First-principles data

HSE06 run on regular Si-O bond near the a-SiO₂/a-InGaZnO₄ interface, 0.1 Å into the amorphous InGaZnO4 from interface 2, total charge 0, reaction: Si-O + H2O → Si-OH + H-O (remark: one path at one site in one model; the products have a lower arrangement; not checked against measurements) finished: energy of the final state relative to the neutral site alone and H2O in the gas = 0.97 eV